First-principles data

Q: What does r2SCAN meta-GGA give for Ni4Sc3Ti (P4/mmm)?
A: The Ti–Ni nearest-neighbor distance is 2.56 Å and the Sc–Ni nearest-neighbor distance is 2.70 Å.